Computed values

OFR2 gives TaMo (space group Fd-3m, cubic) a density of states within about 0.2 eV of the Fermi energy of 0.708 states/eV per atom and a mean magnitude of the group velocity on the Fermi surface of 6.754 10⁵ m/s.

BEEF-vdW predicts that NiSbTe (space group P3m1, trigonal) has a bulk modulus of 37 GPa.

DFT (r2SCAN) predicts that Cu2Ga3 (space group P-3m1, trigonal) (+0.75% uniaxial strain parallel to [0001]) (remark: without LO-TO splitting) has a highest optical phonon frequency at Γ of 224 1/cm.

AFQMC gives InAl3P2SbAs (space group Cm, monoclinic) an atomisation energy per atom of 3.733 eV atom⁻¹.